Calculated properties

With DFT-PBEsol, we obtain for Ca1 Sn2 in R-3m a calculated band gap of 0.00 eV.
Calculations on a V<sub>Hg</sub><sup>0</sup> center (site 2 of 3) in Cd1 Hg1 Se2 in P3m1 (36-atom supercell) with r2SCAN+D4 yield a calculated gap between filled and empty levels of 0.000 eV.